formula, functional, remark, result
interface of SrZr0.5Ti0.5O3 with SrZr0.5Hf0.5O3 grown on SrZr0.5Ti0.5O3(001), a dielectric-dependent hybrid + spin-orbit coupling, -, valence band lineup (SrZr0.5Ti0.5O3 measured from SrZr0.5Hf0.5O3) 0.289 eV; theoretical Eg(SrZr0.5Ti0.5O3) 4.60 eV; theoretical Eg(SrZr0.5Hf0.5O3) 6.09 eV
interface of PbSnO3 with LaLuO3 grown on SrZr0.25Sn0.75O3(001), a dielectric-dependent hybrid + spin-orbit coupling, -, valence band lineup (PbSnO3 measured from LaLuO3) 0.174 eV; theoretical Eg(PbSnO3) 3.00 eV; theoretical Eg(LaLuO3) 6.57 eV
KNb0.5Sb0.5O3/KTaO3 on GdScO3(001), a dielectric-dependent hybrid + spin-orbit coupling, -, valence band lineup (KNb0.5Sb0.5O3 measured from KTaO3) -0.232 eV; theoretical Eg(KNb0.5Sb0.5O3) 4.65 eV; theoretical Eg(KTaO3) 3.80 eV
interface of β-Al0.5In0.5GaO3 with β-AlIn0.5Ga0.5O3 grown on β-Al0.25In0.5Ga1.25O3(010), a dielectric-dependent hybrid + spin-orbit coupling, this method failed a lab check: barrier for holes, valence band lineup (β-Al0.5In0.5GaO3 measured from β-AlIn0.5Ga0.5O3) 0.217 eV